First-principles data

At the Meep, on r2SCAN+U level, LiNi4O8 (C2/m) (gap: own, wavelength: 365, period: 100, width: 30, height: 150) shows a WGP ER (λ = 365 nm) of 30.5 dB and a WGP transmission T (λ = 365 nm) of 65 %.

At the Meep, on r2SCAN with the gap of HSE06 level, Dy2Ge6O2Se7 (P-3m1) shows a WGP ER (λ = 365 nm) of 35.6 dB and a WGP transmission T (λ = 365 nm) of 67 %.